Calculated properties

Within DFT-PBE, wurtzite CdTe (P63mc) is found to have a G_VRH of 13.69 GPa, an E_Hill of 36.55 GPa, an elastic tensor component C11 of 56.15 GPa, an elastic tensor component C12 of 29.69 GPa and an elastic tensor component C13 of 23.60 GPa. In the lab, CdTe (F-43m) shows a shear modulus of 13.9 GPa (polycrystal). In the lab, CdTe (zincblende, F-43m) shows a Young's modulus of 37 GPa.
FeCo2NiB2 (Cm) was studied in PET-OMat-S (machine-learned potential), where its G_VRH equals 109.5 GPa, its E_Hill equals 287.2 GPa, its Hill-averaged Poisson ratio equals 0.312, its aggregate compressional wave velocity V_P equals 7.067 km s⁻¹, its v_t (polycrystal) equals 3.695 km s⁻¹ and its elastic-constant Debye temperature T_D equals 596.7 K.